Task: estimate the GGA-PBE result for the (11-20) surface of hexagonal CsMgCl3 (P63/mmc) (7.5 Å film).
Answer: E_vac − E_CBM 2.02 eV

Q: What does LDA give for a (110) film of SnO2 (about 7 Å thick)?
A: The E_vac − E_CBM is 5.50 eV.

Task: estimate the r²SCAN result for the (010) surface of MgGeP2 (Pna21) (film thickness 16.3 Å).
Answer: E_vac − E_CBM 4.02 eV

Q: What does PBEsol+D3(BJ) give for the (11-20) surface of α-LiAlO2 (R-3m) (4.2 Å film)?
A: The E_vac − E_CBM is 2.85 eV.

Q: What does HSE give for the (001) surface of WIn2O6 (P42/mnm) (film thickness 19.3 Å)?
A: The E_vac − E_CBM is 2.91 eV.

Task: estimate the GGA-PBEsol result for the (010) surface of Pb3Sn2Se2Te3 (Imm2) (9.4 Å film).
Answer: E_vac − E_CBM 3.86 eV

Task: estimate the r2SCAN+D3(BJ) result for the (11-20) surface of ordered In0.4Ga0.6P0.2As0.8 (R3m) (film thickness 8.2 Å).
Answer: E_vac − E_CBM 3.85 eV

Q: What does PBE+D3(BJ) give for the (110) surface of tetragonal SiS2 (film thickness 5.7 Å)?
A: The E_vac − E_CBM is 4.49 eV.

Task: estimate the GGA-PBEsol result for the (100) surface of ordered Mg0.8Zn0.2O (C2/m) (film thickness 4.3 Å).
Answer: E_vac − E_CBM 3.83 eV

Q: What does r²SCAN give for a 2D sheet of herzenbergite (SnS) (N = 3 layers)?
A: The E_vac − E_CBM is 3.33 eV.
In experiments on SnS (Pnma), the electron affinity is 3.65 eV (single crystal, 300 K, XPS and IPES).

Q: What does GGA-PBE give for a (110)-oriented slab of Ca2SrPBi (thickness t ≈ 9 Å (ordered-cell indices))?
A: The E_vac − E_CBM is 3.37 eV.

Task: estimate the optB88-vdW result for the (001) surface of Ruddlesden-Popper Ba2PbO4 (I4/mmm) (13.3 Å film).
Answer: E_vac − E_CBM 2.15 eV

Q: What does GGA-PBE give for the (010) surface of Mg2CdZnO4 (Cm) (6.7 Å film)?
A: The E_vac − E_CBM is 3.97 eV.

Task: estimate the PW91 result for the (111) surface of antifluorite Mg2Ge (Fm-3m) (film thickness 7.3 Å).
Answer: E_vac − E_CBM 2.66 eV

Q: What does PBE+D2 give for a 2D sheet of ZrNBr (Pmmn) (N = 2 layers)?
A: The E_vac − E_CBM is 4.57 eV.

Q: What does GGA-PBE give for the (100) surface of ordered Hf0.5Zr0.5O2 (C2/m) (film thickness 5.9 Å) (remark: doubtful: the cells may differ in a second way, such as a distortion that only some of them made, so their differences needn't come from the stated change)?
A: The E_vac − E_CBM is 2.60 eV.

Q: What does r2SCAN+rVV10 give for a 2D sheet of ordered Zr0.5Ti0.5PCl (Pm) (N = 3 layers) (remark: doubtful)?
A: The E_vac − E_CBM is 5.91 eV.

Q: What does PBE+D3 give for a 2D sheet of ordered InSe0.5S0.5 (Cm) (layer number N = 1) (remark: doubtful)?
A: The E_vac − E_CBM is 4.19 eV.

Task: estimate the GGA-PBEsol result for the (010) surface of InGa2AlP4 (Cm) (7.8 Å film).
Answer: E_vac − E_CBM 3.88 eV

Q: What does HSE give for the (11-20) surface of TaScBa2S6 (R-3) (film thickness 7.1 Å)?
A: The E_vac − E_CBM is 4.19 eV.

Task: estimate the HSE06@PBE result for the (001) surface of rocksalt ZnO (Fm-3m) (film thickness 13.0 Å).
Answer: E_vac − E_CBM 4.26 eV
Experimentally, ZnO (P63mc) has an electron affinity of 4.5 eV.

Q: What does GGA-PBEsol give for the (100) surface of Al2B3N5 (C2) (film thickness 9.4 Å)?
A: The E_vac − E_CBM is 2.18 eV.

Q: What does GGA-PBEsol give for the (10-10) surface of In6PN5 (P31m) (film thickness 16.4 Å)?
A: The E_vac − E_CBM is 4.76 eV.

Task: estimate the SCAN result for a (11-20)-oriented slab of ordered Cd0.5Zn0.5S (thickness t ≈ 8 Å (ordered-cell indices)).
Answer: E_vac − E_CBM 3.79 eV

Q: What does PBE0@PBE give for a 2D sheet of ordered W0.5Mo0.5O3 (Pmc21) (N = 2 layers) (remark: doubtful)?
A: The E_vac − E_CBM is 7.43 eV.

Q: What does GGA-PBE give for the (001) surface of wolframite-type NbScO4 (film thickness 10.1 Å)?
A: The E_vac − E_CBM is 3.66 eV.

Q: What does GGA-PBE give for a (0001)-oriented slab of SiO2 (thickness ~9 Å, S replacing the outermost O atoms)?
A: The E_vac − E_CBM is 4.25 eV.

Q: What does HSE06@PBE give for the (101) surface of NaGaTe2 (I4/mcm) (10.4 Å film)?
A: The E_vac − E_CBM is 3.80 eV.

Task: estimate the GGA-PBE result for a (11-20) film of MgZnO2 (about 8 Å thick ({110} on the underlying cubic axes)).
Answer: E_vac − E_CBM 3.70 eV

Task: estimate the GGA-PBE result for the (11-20) surface of ZnInAlS4 (R3m) (5.9 Å film) (remark: doubtful: the cells may differ in a second way, such as a distortion that only some of them made, so their differences needn't come from the stated change).
Answer: E_vac − E_CBM 4.59 eV

Q: What does HSEsol give for the (11-20) surface of AlB2P3 (P3m1) (6.8 Å film)?
A: The E_vac − E_CBM is 4.49 eV.

Q: What does GGA-PBE give for a (101) film of BaZn2As2 (about 8 Å thick (on the ordered crystal's own axes))?
A: The E_vac − E_CBM is 3.79 eV.